Calculated properties

Mg₂SeS (space group P4̄m2, no. 115) by PBEsol+D3(BJ) -> calculated Eg 2.8 eV
KInMo₂O₈ (space group P3̄m1, no. 164), in the unit cell of RbInMo₂O₈ by RS-DDH -> calculated Eg 7.3 eV
Ca₂CdAsSb (space group Cmc2₁, no. 36) by DFT-HSE06 -> calculated Eg 1.3 eV
B5P2AsSb2 (space group P1), P1 order with 56% unlike pairs by DFT-HSE06 -> calculated Eg 1.6 eV
C₈H₁₀FNO (space group P1̄, no. 2) by evGW@r2SCAN -> calculated Eg 6.5 eV
Sr2SiGeH12 (space group R-3m), +2.4% biaxial strain in the (0001) plane, other dimensions held by DFT-HSE06 -> calculated Eg 1.9 eV
rock-salt InAs (space group Fm3̄m, no. 225) by HSEsol -> calculated Eg 0.0 eV [expt.: InAs (zincblende, F-43m): band gap 0.35 eV (300 K)]
MnCu₅ (space group Cmmm, no. 65) by DFT-HSE06 -> calculated Eg 0.0 eV
Te₂Se (space group R3m, no. 160), under an applied pressure of 1.5 GPa by DFT (LDA) (remark: doubtful: the gap is so narrow that the bands may be crossed or inverted) -> calculated Eg 0.1 eV
Pb₄SnSe₅ (space group R3̄m, no. 166), under an applied pressure of 1.5 GPa by DFT-HSE06 -> calculated Eg 0.4 eV
Zr₈Rh₂FeNi (space group P42₁2, no. 90), -0.75% (001) biaxial strain by DFT-r2SCAN -> calculated Eg 0.0 eV
C₂H₆N₁₀O₂ (space group P1̄, no. 2), -2% (001) biaxial strain by optB86b-vdW -> calculated Eg 3.4 eV